r2SCAN run on IrIn3 (Pnma), interstitial H finished: H binding energy (one added atom) = -0.38 eV, lattice volume expansion due to a single hydrogen interstitial = 5.3 Å³, Δμ_tot of the cell upon incorporation of a single H atom = 0.00 μB
HSE06 run on CsSi13P3 (Pmmn, #59) finished: calculated direct band gap = 0.95 eV
r2SCAN run on Ce11BiO24 (cerium bismuth oxide) (P-3m1, #164), (0001) surface plane, on: anion finished: H adsorption energy at an anion site = -2.25 eV
HSE06+D3 run on ordered MgTe0.8Se0.2 (R3m, #160) finished: calculated direct band gap = 2.49 eV, calculated band gap in the presence of spin-orbit coupling = 1.32 eV, density = 5.01 g/cm³, energy relative to the most stable decomposition products = 34 meV atom⁻¹
r2SCAN run on YAlGeO5 (Pbam) finished: calculated direct band gap = 4.83 eV
r2SCAN run on La(OH)2F (P21/m, #11) finished: density = 4.63 g/cm³, energy relative to the most stable decomposition products = -3 meV atom⁻¹, E_coh per atom = 5.15 eV atom⁻¹
r²SCAN+rVV10 run on Ba2BeS2F2 (Ibam) finished: cell volume per atom = 21 A^3/atom
HSE06 run on LiAg3Mg4Zn4Al4O16 (C2/m, #12) finished: calculated band gap in the presence of spin-orbit coupling = 3.08 eV